Simulation summary

compound	case	theory	minimum Ag–Rh separation [Å]	net Bader charge of the Ag solute atom [e]	increase in normal expansion over the pure, solute-free grain boundary [Å]
Ag solute at the Σ9 (114)[1-10] STGB in fcc Rh	substitutional at Rh site, 0.82 solute atoms/nm²	r2SCAN	2.74	0.10	0.02